Computed values

[r²SCAN on HSE06 geometries] diamond cubic Si, C(Si)-N(Si) associate, charge 0, spin 1/2, about C3v symmetry, nucleus: Si with 4 Si at 2.35 to 2.36 Å, 5.54 Å from the atom with the most spin, mean of 3 alike (remark: sensitive to the k-mesh; rough, as it's sensitive to the k-mesh; the isotropic part lacks core polarization): isotropic HFCC of ²⁹Si = -6.31 MHz, A_dip(²⁹Si) (A∥ = A_iso + 2A_dip) = -1.75 MHz